First-principles data

OH-terminated α-cristobalite SiO2(101) with 4.9 single Si-OH groups per nm², band of the O-H stretch of OH bonded to Si (one mode per cell) at the reacting site after the step O-MoOCl3* + H2S → O-MoOCl2(SH)* + HCl (earlier: MoOCl4 binds at O-H and loses Cl as HCl), cell area 1.6 nm² / r²SCAN+rVV10 (remark: not checked against measurements; the product may have lower forms) / out-of-plane IR intensity per cell 33 km/mol